crystal & space group & system & expt. & theory & result \\
\hline
orthorhombic LaMoF$_{7}$ & Pmmn, no. 59 & - & - & r2SCAN+rVV10 & ρ$_{calc}$ 5.06 g/cm3; E$_{coh}$ per atom 5.32 eV atom⁻¹ \\
KCoAs & P4/nmm & - & - & r2SCAN meta-GGA & ρ$_{calc}$ 3.55 g/cm3; E$_{coh}$ per atom 3.14 eV atom⁻¹; DOS at the Fermi level 0.575 per eV per atom \\
La2CuTcO6 & P21/c & - & - & r2SCAN+rVV10 & ρ$_{calc}$ 7.13 g/cm3; E$_{coh}$ per atom 6.27 eV atom⁻¹ \\
cubic RbTaF$_{6}$ & Fm$\bar{3}$m, no. 225 & - & - & GGA-PBE & ρ$_{calc}$ 2.89 g/cm3; energy relative to the most stable decomposition products -73 meV per atom; E$_{coh}$ per atom 5.27 eV atom⁻¹ \\
orthorhombic Cr$_{4}$GaB$_{4}$ & Immm, no. 71 & - & - & GGA-PBE & ρ$_{calc}$ 6.56 g/cm3; energy relative to the most stable decomposition products 60 meV per atom; E$_{coh}$ per atom 5.32 eV atom⁻¹; DOS at the Fermi level 0.49 per eV per atom \\
monoclinic IrSeI & C2/m, no. 12 & - & - & optB86b-vdW & ρ$_{calc}$ 8.80 g/cm3; energy relative to the most stable decomposition products 70 meV per atom \\
BaCoAl8 & Fm-3m & - & - & GGA-PBE & ρ$_{calc}$ 3.36 g/cm3; energy relative to the most stable decomposition products 98 meV per atom; E$_{coh}$ per atom 3.65 eV atom⁻¹; DOS at the Fermi level 0.22 per eV per atom \\
hexagonal MgH$_{2}$ & P6$_{3}$/mmc, no. 194 & - & MgH2 (P42/mnm): density = 1.45 g/cm³, cohesive energy = 658.3 kJ/mol (enthalpy of atomisation at 298 K) & r2SCAN meta-GGA & ρ$_{calc}$ 1.64 g/cm3; energy relative to the most stable decomposition products 245 meV per atom; E$_{coh}$ per atom 2.15 eV atom⁻¹ \\
PtBe12 & I4/mmm & - & density = 4.521 g/cm³ (X-ray density) & GGA-PBE & ρ$_{calc}$ 4.59 g/cm3; energy relative to the most stable decomposition products 119 meV per atom; E$_{coh}$ per atom 3.96 eV atom⁻¹; DOS at the Fermi level 0.13 per eV per atom \\
trigonal Ti$_{2}$TaTe$_{6}$ & P$\bar{3}$1m, no. 162 & - & - & r2SCAN+rVV10 & ρ$_{calc}$ 7.01 g/cm3; energy relative to the most stable decomposition products 12 meV per atom; E$_{coh}$ per atom 4.37 eV atom⁻¹; DOS at the Fermi level 0.53 per eV per atom \\
BaPt5Ge3 & Cmcm & - & - & r2SCAN meta-GGA & ρ$_{calc}$ 13.01 g/cm3; energy relative to the most stable decomposition products -49 meV per atom; E$_{coh}$ per atom 5.36 eV atom⁻¹; DOS at the Fermi level 0.38 per eV per atom \\
tetragonal MgAuIn & P4$_{2}$/mmc, no. 131 & - & - & r2SCAN meta-GGA & ρ$_{calc}$ 8.30 g/cm3; energy relative to the most stable decomposition products 7 meV per atom; E$_{coh}$ per atom 2.97 eV atom⁻¹; DOS at the Fermi level 0.39 per eV per atom \\
rhombohedral HgTaS$_{2}$ & R$\bar{3}$m, no. 166 & - & - & r2SCAN+D3 & ρ$_{calc}$ 8.63 g/cm3; energy relative to the most stable decomposition products 34 meV per atom; DOS at the Fermi level 0.41 per eV per atom \\
La3Ni2Zn6 & Immm & - & - & GGA-PBE & ρ$_{calc}$ 6.87 g/cm3; energy relative to the most stable decomposition products 66 meV per atom; E$_{coh}$ per atom 2.95 eV atom⁻¹; DOS at the Fermi level 0.66 per eV per atom \\
BiBO3 & R-3c & - & - & r2SCAN+D4 & ρ$_{calc}$ 6.87 g/cm3 \\
cubic YAlF$_{6}$ & Fm$\bar{3}$m, no. 225 & without spin polarization & - & GGA-PBE & ρ$_{calc}$ 2.96 g/cm3; E$_{coh}$ per atom 5.66 eV atom⁻¹ \\
triclinic Pb$_{2}$VO$_{2}$F$_{5}$ & P$\bar{1}$, no. 2 & - & - & r2SCAN meta-GGA & ρ$_{calc}$ 6.81 g/cm3; E$_{coh}$ per atom 4.66 eV atom⁻¹ \\
tetragonal LiCdMn$_{2}$Se$_{4}$ & I$\bar{4}$, no. 82 & - & - & GGA-PBE & ρ$_{calc}$ 4.48 g/cm3; energy relative to the most stable decomposition products 69 meV per atom; E$_{coh}$ per atom 3.16 eV atom⁻¹; DOS at the Fermi level 0.40 per eV per atom \\
monoclinic Sr$_{2}$LuWO$_{6}$ & C2/m, no. 12 & - & - & r2SCAN+U & ρ$_{calc}$ 7.65 g/cm3; energy relative to the most stable decomposition products 2 meV per atom \\
Sr2CrRuO6 & I4/m, no. 87 & - & - & r2SCAN+U & ρ$_{calc}$ 5.99 g/cm3; energy relative to the most stable decomposition products -60 meV per atom \\
KNiCrF6 & F-43m & - & - & r2SCAN+U & ρ$_{calc}$ 3.63 g/cm3; energy relative to the most stable decomposition products 18 meV per atom \\
tetragonal AgV$_{2}$O$_{2}$F$_{5}$ & I4/mmm, no. 139 & - & - & r2SCAN+rVV10 & ρ$_{calc}$ 4.76 g/cm3; E$_{coh}$ per atom 4.93 eV atom⁻¹ \\
NiAs-type CoSb & P6$_{3}$/mmc, no. 194 & - & density = 8.8 g/cm³ (hexagonal, 298 K) & r2SCAN meta-GGA & ρ$_{calc}$ 8.97 g/cm3; energy relative to the most stable decomposition products 68 meV per atom; DOS at the Fermi level 0.49 per eV per atom \\
cubic RbAlF$_{3}$ & Fm$\bar{3}$m, no. 225 & - & - & r2SCAN meta-GGA & ρ$_{calc}$ 3.46 g/cm3; energy relative to the most stable decomposition products 321 meV per atom; E$_{coh}$ per atom 4.41 eV atom⁻¹ \\